Calculated properties

Task: estimate the PBEsol result for Ru2Co [#189] (in the Ru2Pt lattice).
Answer: bulk resistivity × MFP, directional mean 6.512 10⁻¹⁶ Ω m², resistivity–mean free path product in the basal plane 7.359 10⁻¹⁶ Ω m² and c-axis resistivity scaling figure of merit (ρ_0λ) 5.294 10⁻¹⁶ Ω m²

Task: estimate the PBEsol result for CaPb3 [#221].
Answer: bulk resistivity × MFP, directional mean 21.28 10⁻¹⁶ Ω m²